DFT results

formula; space group; method; remark; energy relative to the R3m phase [meV atom⁻¹]
SiC (silicon carbide); P6_3/mmc; DFT (r2SCAN); doubtful: it includes the strain energy of another functional's geometry; 861.0